Simulation summary

monoclinic (P21/c) Hf0.5Zr0.5O2 with Tb on 18.8% of the cation sites and compensating vacancies on 4.69% of the O sites, stress-free, one quasi-random Hf13Zr13Tb6O61 cell by r2SCAN+rVV10 => average Born effective charge of Tb 3.93 e, average Born effective charge of Hf 5.13 e, average Born effective charge of Zr 5.12 e, average Born effective charge of O -2.57 e